First-principles data

| Formula | Space group | System | Functional | Remark | Result |
|---|---|---|---|---|---|
| shorted capacitor of polar (Pca21) Hf0.5Zr0.5O2 (001) on Ti-ended TiN(111) and under Au(111) | - | 8 cation planes thick, ordered alloy, rock-salt TiN and fcc Au strained to fit the film, abrupt single-domain model, polarization counted from cubic fluorite, polarized away from the top interface, planes counted from the interface that the polarization points away from | r2SCAN+rVV10 | not checked against measurements; the film became distorted at an interface | mean cation Bader charge q_Bader in cation plane 1 2.60 e; mean cation Bader charge q_Bader in cation plane 2 2.67 e; mean cation Bader charge q_Bader in cation plane 3 2.68 e; mean cation Bader charge q_Bader in cation plane 4 2.68 e; mean cation Bader charge q_Bader in cation plane 5 2.68 e; mean cation Bader charge q_Bader in cation plane 6 2.66 e |
| F at the (11-23)[1-100] symmetric tilt grain boundary in hcp Ru | - | one solute atom per 0.83 nm² | RPBE | the same calculation in r2SCAN missed its lab check | minimum segregation energy over all sites, relative to a substitutional site in bulk Ru (negative if bound) -1.96 eV |
| Ga-substituted polar orthorhombic Hf0.25Zr0.75O2 with Ga on 6.25% of cation sites and 1.56% of the O sites vacant to compensate it | - | stress-free, one quasi-random Zr23Hf7Ga2O63 cell, lowest unconstrained path found for polarization reversal in 32 formula units | HSE06 on r2SCAN+rVV10 geometries | not checked against measurements | polarization reversal barrier 23.8 meV per formula unit |
| amorphous In-Ga-Zn oxide (In:Ga:Zn = 1:1:2) | - | O atom (neighbours Zn at 1.89 Å (which has 4 O), Zn at 1.91 Å (4 O), In at 2.03 Å (6 O)), defect-free, quenched sample 5, 1 eV broadening, energy scale calibrated to ZnO's measured peak | r2SCAN with a full core hole | not checked against measurements; a learned potential made the glass | O K-edge absorption intensity at the top of peak 1 of 5 (as a cross section) 1.04 Mb; absolute height of the 2nd of 5 peaks in the oxygen K-edge absorption spectrum 0.71 Mb; O K-edge XANES intensity at the top of peak 3 of 5 (as a cross section) 0.72 Mb; σ_peak (O K-edge, peak 4 of 5) 0.52 Mb; σ_peak (O K-edge, peak 5 of 5) 0.45 Mb |
| lone Bi ad-atom on Rh(110) | - | - | transition-state theory on PBEsol | the same calculation in r2SCAN+rVV10 missed its lab check on barriers | hopping rate per path in the second easiest direction at 25 °C 1.2e-12 s⁻¹; hopping rate per path in the second easiest direction at 100 °C 8e-08 s⁻¹; hopping rate per path in the second easiest direction at 250 °C 0.026 s⁻¹; hopping rate per path in the second easiest direction at 400 °C 30 s⁻¹ |
| TiO2(101) (anatase, clean surface) | - | surface Ti atom (bonded to 5 O, and to O of the adsorbate; 0.7 Å below the adsorbate-free surface's top heavy atom; one of 3 alike) beside the adsorbed product of the step Ti(OiPr)4 → Ti(OiPr)3* + OiPr*, coverage 0.86 per nm² | r2SCAN ΔSCF on r2SCAN+rVV10 geometries | its lab check passed, but had no case like this; its calibration, in a metal, may not carry over; the product may have lower forms; less sure for a transition metal in a compound | binding energy Eb of the titanium 2p3/2 level with respect to the vacuum level of the surface without adsorbates (calibrated to one measured line) 463.33 eV |
| amorphous In-Ga oxide (In:Ga = 1:2) | - | O atom (bonded to 1 In and 2 Ga; 3.47 Å from the defect) at interstitial H (charge -1; as H on metal; nearest metals Ga at 1.7 Å, In at 1.9 Å, Ga at 3.1 Å, Ga at 3.2 Å and In at 3.2 Å) | HSE06 on r2SCAN geometries | such values missed their lab check; a learned potential made the glass; usually not the lowest form at this charge; includes a lasting rearrangement of the glass | nuclear quadrupole coupling constant C_Q of ¹⁷O 3.72 MHz |
| 3C-SiC | F-43m | Ru on Si's site, 3C polytype, charge +1, spin 1/2, about D2d symmetry, nucleus: Si with 4 C at 1.88 to 1.89 Å, 5.35 Å from the atom with the most spin, mean of 4 alike | hybrid DFT (HSE06) | - | Voronoi spin population of the atom 0.001 electrons |
| non-crystalline In–Ga–Zn oxide with [In]:[Ga]:[Zn] = 2:1:3 | - | O atom (bonded to 3 In and 1 Zn at 2.02 to 2.24 Å), defect-free, quenched sample 4 | HSE06 on r2SCAN geometries | such values missed their lab check; a learned potential made the glass | nuclear quadrupole coupling constant C_Q of ¹⁷O 2.22 MHz |
| Ca at the bcc Mo Σ3(110) twist grain boundary | - | one solute atom per 0.84 nm² | RPBE | only its sign in r2SCAN was checked against measurements | Δ(2γ_int) per solute atom in the Rice-Wang model, solute at its most stable site on either fracture surface (negative = embrittling) -3.64 eV |
| carbon | Fd-3m | substitutional Zn impurity, charge 0, spin 1, about C2v symmetry, nucleus: C with 3 C at 1.48 to 1.51 Å and 1 Zn at 1.78 Å, 2.94 Å from the atom with the most spin, mean of 2 alike | hybrid DFT (HSE06) | - | principal ¹³C hyperfine coupling constant of smallest magnitude 0.18 MHz; middle principal component of the carbon-13 HFC tensor (ordered by magnitude) 1.08 MHz; ¹³C hyperfine principal value Azz (largest in magnitude) 25.3 MHz; core polarisation term of the ¹³C isotropic HFCC -9.76 MHz |
| m-hafnium(IV) oxide | - | complex of a substitutional Y impurity at the Hf site and a substitutional Zr impurity at the Hf site, charge +1, spin 1, about C1 symmetry, nucleus: Zr with 7 O at 2.00 to 2.27 Å, part of the defect, 3.65 Å from the atom with the most spin | DD-PBE0 on HSE06 geometries | the isotropic part is numerically unsure by about 3 MHz; the isotropic part lacks core polarization | a_iso(⁹¹Zr) 0.33 MHz |
| grain-boundary F in bcc Ta, S3 (112)[1-10] symmetric tilt boundary | - | most stable site, one solute atom per 0.80 nm² | DFT (r2SCAN) | - | solute-to-nearest-Ta distance for the F solute 2.11 angstrom; F solute charge from Bader analysis -0.89 e; F solute Voronoi volume 11.7 Å3 |
| O-site vacancy in the amorphous phase of Ga2O3 | - | 180-atom sample no. 6 | HISS + transition-state theory with r2SCAN prefactors | a learned potential made the glass; not checked against measurements; corrected for the glass's own relaxation | log D0 (base 10, D0 in cm²/s) from the Arrhenius relation D = D0 exp(-Ea/kT), q = +2, 100 to 400 °C -0.7 |
| indium gallium zinc oxide | P2/m | complex of a substitutional N impurity at the O site and a H interstitial, with its cations ordered, on the O site with 2 Ga + 2 Zn neighbours at a mean 2.03 Å, net spin 1 μB at charge +1 and 0 μB at charge 0, in a metastable form at charge +1 | DD-r2SCAN | one charge is never the lowest (negative U); the pair isn't bound at some charges; such values missed their lab check | Eem^vert (e⁻ capture, initial q = +1) 1.40 eV; vertical absorption energy for exciting a valence band electron to the defect at charge +1 2.68 eV |
| additional Cl atom in a-Ru37Ta37N26 | - | mean over cells, without zero-point energy | RPBE on rescaled r2SCAN geometries | not checked against measurements; a most stable site has a host atom moved to another place, and a lower one may have been missed; a site's energy may be too low, if the glass itself settled; a learned potential made the glass | solution energy per atom at the most stable site relative to Cl2 gas 0.27 eV |